First-principles data

We ran r2SCAN+rVV10 on rescaled rev-vdW-DF2 geometries on a single sulfur solute atom on a substitutional site 5.4 Å below the (100) surface of copper (remark: the same calculation in rev-vdW-DF2 missed its lab check on pure metals) and found that its E_f(S_Cu) referenced to H2S(g) − H2(g) and solid Cu is 0.66 eV.

When NO* + * → N* + O* on Al-terminated Al3Ta(110), with * a surface site is calculated with rev-vdW-DF2, the transition-state N–O bond length for the bond being broken is 1.56 Å, the abs(ν_imag) at the TS, rigid slab is 354 cm-1, the net Bader charge of the adsorbate at the transition state is -2.29 e and the ΔE_ZPE‡ for the forward reaction is -0.04 eV.

We ran HISS on P at the O position in monoclinic HfO2 [P21/c] (on O bonded to 3 Hf at 2.08 Å on average, magnetization 0 μB per cell at charge +5 and 1 μB per cell at charge +4, not the lowest-energy form at charge +4) (remark: it has rearranged away from the named sites; one charge is never the lowest (negative U); an unsure charge correction; the host also self-traps holes; such barriers missed their lab check, and real ones can be far lower) and found that its classical h⁺ capture barrier (CCD curve crossing, q_initial = +4) is 0.20 eV and its Marcus barrier for hole capture in charge state +4 is 0.32 eV.

We ran a collision-limit estimate on ωB97M-V//PBE0-D3(BJ) on the gas-phase reaction WCl5(AsH3) → WCl5 + AsH3 (remark: not checked against measurements; spin-orbit coupling is treated only roughly) and found that its log10 of an upper bound on the high-pressure rate constant in s⁻¹ at 200 °C is 11.9 and its log10 of an upper bound on the high-pressure rate constant in s⁻¹ at 300 °C is 12.8.

We ran PBEsol on the band of the symmetric Si-Cl stretch of Cl bonded to Si (mixed with the motion of the slab's own bonds; Si-Si stretch of Si bonded to three Cl and Si; one mode per cell) at the reacting site after the step SiCl2(g) + Cl* → SiCl3* (at a surface Si atom) on Cl/Si(001)-(2×1) (supercell cross-section 2.4 nm²) (remark: the product may have lower forms; less sure, as it couples to atoms that were held) and found that its harmonic wavenumber is 384 cm-1.

When polar orthorhombic (Pca21) Hf0.5Zr0.5O2 with Lu on 6.25% of the cation sites and compensating vacancies on 1.56% of the O sites ((001) film at +2% biaxial strain, one quasi-random Hf15Zr15Lu2O63 cell, single domain, axis 1 the long one and 3 along the polarization as counted from fluorite) is calculated with PBEsol (remark: not checked against measurements), the piezoelectric modulus d33,f of a laterally clamped film along the surface normal is -5.52 pm/V.

When F_i diffusion in cubic TaC (tantalum carbide) [Fm-3m] (at rest F takes a site of C and pushes that atom out, under 1 bar each of HF and H2, as if the solution stayed dilute and no compound formed) is calculated with r2SCAN+rVV10 + harmonic transition-state theory on rescaled r2SCAN geometries and vibrations (remark: not checked against measurements; one saddle of the network is mostly a move of host atoms, with an assumed prefactor), the log10 permeability in atoms/(m·s) at 100 °C is -70.7, the log10 permeability in atoms/(m·s) at 400 °C is -31.4 and the log10 permeability in atoms/(m·s) at 800 °C is -13.1.

We ran rev-vdW-DF2 on Mo(321) with adsorbed MoO (remark: this method missed its lab check) and found that its energy of formation from Mo(s), H2O(g) and H2(g) is -1.48 eV.